Calculated properties

Au (111)/corundum-structured Ga<sub>2</sub>O<sub>3</sub> (01−12) / r2SCAN+rVV10 with HSE06 band edges / electron Schottky barrier 1.70 eV; vs experiment: Au on Ga2O3 (β): Schottky barrier for electrons 1.71 eV (single crystal, (010) face, 300 K, inhomogeneous barrier, internal photoemission)
Au<sub>2</sub>Ga on GaP (100) / r2SCAN with HSE06 band edges (remark: this method failed its lab check) / electron Schottky barrier 1.38 eV / hole Schottky barrier 0.86 eV
ScPt<sub>3</sub> (111)/AlAsO<sub>4</sub> (0001) Schottky contact / r2SCAN+rVV10 with HSE06 band edges (remark: this method failed a lab check: a barrier's change between two metals on one substrate) / electron Schottky barrier 1.74 eV / hole Schottky barrier 4.50 eV
OsO2 on Ge(111) / r2SCAN with HSE06 band edges (remark: this method failed its lab check) / electron Schottky barrier 0.28 eV / hole Schottky barrier 0.37 eV
TaPd<sub>2</sub> on Ge (111) / r2SCAN with HSE06 band edges (remark: this method failed its lab check) / electron Schottky barrier 0.62 eV / hole Schottky barrier 0.03 eV
TiH<sub>2</sub> on GaN (000-1) / r2SCAN with HSE06 band edges (remark: this method failed its lab check) / electron Schottky barrier 0.57 eV / hole Schottky barrier 2.58 eV
monolayer GaS on PtTe / r2SCAN+rVV10 with HSE06 band edges (remark: this method failed a lab check: a barrier's change between two contacts, against spectra) / electron Schottky barrier 1.171 eV / hole Schottky barrier 2.104 eV
Co<sub>2</sub>FeSi (110)/SiO<sub>2</sub> (100) [P4<sub>1</sub>2<sub>1</sub>2] Schottky contact / r2SCAN+rVV10 with HSE06 band edges (remark: this method failed a lab check: a barrier's change between two metals on one substrate) / electron Schottky barrier 3.55 eV / hole Schottky barrier 4.00 eV
GdSi2 on Si(110), with segregated Ge / r2SCAN with HSE06 band edges (remark: this method failed its lab check; 4f levels left out) / electron Schottky barrier 0.74 eV / hole Schottky barrier 0.38 eV
TiSi<sub>2</sub> (021) [Cmcm]/La<sub>2</sub>SiO<sub>5</sub> (100) Schottky contact / r2SCAN+rVV10 with HSE06 band edges (remark: this method failed a lab check: a barrier's change between two metals on one substrate) / electron Schottky barrier 2.15 eV / hole Schottky barrier 4.09 eV
interfacial indium impurity on germanium lattice sites, NiGe(101) on Ge(111), 1.79×10¹⁴ cm⁻² / DFT (r2SCAN) (remark: the Fermi level reaches a band edge; an idealized interface; this method failed its lab check) / n-type Schottky barrier height 0.33 eV / p-type Schottky barrier height 0.03 eV
monolayer α-In2Se3 (octahedral In down) on Zn(0001) / r2SCAN+rVV10 with HSE06 band edges (remark: this method failed a lab check: a barrier's change between two contacts, against spectra) / electron Schottky barrier -0.531 eV / hole Schottky barrier 2.069 eV